SbSnTe₄ in C2/m by r2SCAN+rVV10 -> mean Bader basin volume (Sn) 23.0 Å³, mean Bader basin volume (Sb) 25.3 Å³, mean Bader basin volume (Te) 34.7 Å³
Ca₂O₆TaY in Pc by r2SCAN meta-GGA -> mean Bader basin volume (Ca) 11.6 Å³, mean Bader basin volume (Y) 12.7 Å³, mean Bader basin volume (Ta) 8.9 Å³, mean Bader basin volume (O) 14.3 Å³
CdMgSe₂ in R3m by r2SCAN+rVV10 -> mean Bader basin volume (Mg) 6.9 Å³, mean Bader basin volume (Cd) 21.9 Å³, mean Bader basin volume (Se) 40.0 Å³
CrMg₁₄MnO₁₆ in Pmmm by r2SCAN+U -> mean Bader basin volume (Mg) 4.5 Å³, mean Bader basin volume (Mn) 9.0 Å³, mean Bader basin volume (Cr) 9.2 Å³, mean Bader basin volume (O) 14.0 Å³
Mg14NiZn in Amm2 by r2SCAN meta-GGA -> mean Bader basin volume (Mg) 13.3 Å³, mean Bader basin volume (Ni) 48.0 Å³, mean Bader basin volume (Zn) 42.2 Å³
Cu₂S in Pn3̄m by r2SCAN meta-GGA -> mean Bader basin volume (Cu) 18.3 Å³, mean Bader basin volume (S) 22.5 Å³
Au₃Cu₂Zn₄ in Immm by r2SCAN meta-GGA -> mean Bader basin volume (Cu) 11.7 Å³, mean Bader basin volume (Au) 19.8 Å³, mean Bader basin volume (Zn) 12.9 Å³
Fe2Si in P-62m by r2SCAN meta-GGA -> mean Bader basin volume (Fe) 11.0 Å³, mean Bader basin volume (Si) 12.5 Å³
Rb3NiF7 in P4/mbm by r2SCAN+U -> mean Bader basin volume (Rb) 24.9 Å³, mean Bader basin volume (Ni) 6.0 Å³, mean Bader basin volume (F) 14.7 Å³
Ga₄Sc₃Ti in Pmma by r2SCAN meta-GGA -> mean Bader basin volume (Sc) 12.1 Å³, mean Bader basin volume (Ti) 13.5 Å³, mean Bader basin volume (Ga) 23.4 Å³
Co₈Sn₄Y₃ in P6₃mc by r2SCAN meta-GGA -> mean Bader basin volume (Y) 16.0 Å³, mean Bader basin volume (Co) 14.5 Å³, mean Bader basin volume (Sn) 23.2 Å³
Y4Mo2Al3C3 in C2/c by r2SCAN meta-GGA -> mean Bader basin volume (Y) 15.2 Å³, mean Bader basin volume (Mo) 17.4 Å³, mean Bader basin volume (Al) 24.6 Å³, mean Bader basin volume (C) 14.5 Å³
AgBaZn in P6₃/mmc by r2SCAN meta-GGA -> mean Bader basin volume (Ba) 29.6 Å³, mean Bader basin volume (Ag) 31.6 Å³, mean Bader basin volume (Zn) 25.6 Å³
Al₂BaPt₂ in P2₁/c by r2SCAN meta-GGA -> mean Bader basin volume (Ba) 27.2 Å³, mean Bader basin volume (Pt) 34.6 Å³, mean Bader basin volume (Al) 9.0 Å³
CuINiO₆ in P4₂nm by r2SCAN meta-GGA -> mean Bader basin volume (Cu) 7.7 Å³, mean Bader basin volume (Ni) 7.9 Å³, mean Bader basin volume (I) 8.9 Å³, mean Bader basin volume (O) 11.4 Å³
ScAu4Zn6 in P-6m2 by r2SCAN meta-GGA -> mean Bader basin volume (Sc) 12.6 Å³, mean Bader basin volume (Au) 23.8 Å³, mean Bader basin volume (Zn) 13.5 Å³